DFT results

formula & symmetry & case & theory & result \\
\hline
Zr$_{3}$Au$_{6}$Fe$_{2}$Co & C2/m, monoclinic & in the unit cell of Zr$_{3}$Ir$_{6}$Fe$_{2}$Co & DFT-PBEsol & lowest zone-center optical phonon frequency (negative if imaginary) 61.10 cm^-1 \\
Hg3ZnSe4 & I-42m & - & revM06 & average volume per atom 27.7 Å3/atom \\